Calculated properties

Hf2TaIr (P4/mmm) | DFT-r2SCAN | mean atomic volume 18.5 Å³/atom